Calculated properties

InGaZnO4 (amorphous, low density, 5.53 g/cm³), O atom (neighbours Ga at 1.87 Å (which has 4 O), In at 2.15 Å (5 O), In at 2.19 Å (5 O); 2.86 Å from the defect) at an O vacancy (charge 0; the missing O was bonded to 3 In; nearest metals In at 1.8 Å, In at 2.3 Å, In at 2.3 Å, Ga at 3.6 Å and Zn at 3.6 Å) by r2SCAN ΔSCF (remark: not checked against measurements; a learned potential made the glass) => O 1s binding energy relative to the average for oxygen in the defect-free film -0.52 eV
a-SiO2 with OH coverage of 4.1 nm⁻², O atom (in C7H9O2Si; bonded to C and Si) of the adsorbed product of the step O-SiPh(OMe)2* + H2O → O-SiPh(OH)(OMe)* + MeOH (earlier: SiPh(OMe)3 binds at O-H and loses OMe as MeOH), coverage 0.69 × 10¹⁴ cm⁻² by PBEsol ΔSCF on r2SCAN+rVV10 geometries (remark: not checked against measurements; one small patch, and a learned potential made the glass; the surface is metastable, as it has a lower form; the product may have lower forms) => core-level O 1s binding-energy shift (relative to O bonded to C and Si in gaseous SiPh(OMe)3) 0.36 eV